{"formula": "AgCoO2", "sg": "P63/mmc, No. 194", "xc": "r²SCAN+U", "average electron effective mass [m₀]": 0.68}